Within HSE06, platinum at the palladium position (PtPd) (next to 2 Cu, 2 In and 8 Pd) in Cu1 In1 Pd6 in P4/mmm (1 in 24) is found to have an energy of substitution of 0.12 eV.
Within PET-OMat-S+D3(BJ) (machine-learned potential), iodine at the selenium position (ISe) (next to 4 Mg) in Hg1 Mg2 Se5 Zn2 in I-4m2 (1 in 25) is found to have an energy of substitution of 0.61 eV.
Bi1 Ca1 Na3 Sb2 Sr2 in Amm2 was studied in AM05, where its calculated lowest direct band-gap energy E_dir equals 0.681 eV.
beta-Pt₂Si was studied in r2SCAN (remark: doubtful), where its mean density of states in a window of roughly ±0.4 eV centred on E_F equals 0.221 states/eV per atom.
La4B2O3N2 in Cm was studied in PBEsol, where its mean density of states in a window of roughly ±0.4 eV centred on E_F equals 0.325 states/eV per atom and its energy relative to the composition-weighted average of La₄B₂N₅ and La₄B₂O₅ in their C2/m forms equals -80.14 meV/atom.
Within PBEsol, a neutral Mo vacancy in Nb2MoRu9 in P4/mmm (48-atom cell, from the pure elements) is found to have a ΔE_f of 3.71 eV.
Within HSE06, a neutral scandium vacancy (VSc) in In1 Mg1 Sc2 in Cmcm (32-atom cell) is found to have a mean density of states in a window of roughly ±0.4 eV centred on E_F of 0.553 states/eV per atom.
Within r2SCAN, a neutral copper interstitial (Cuᵢ) in Cd6 S1 Se2 Te3 in Pmm2 (24-atom cell, from the pure elements) is found to have a ΔE_f of 1.94 eV.